First-principles data

PdPtCa₂ (space group Fm-3m)
functional: OFR2
remark: doubtful
average Fermi velocity: 5.539 10⁵ m/s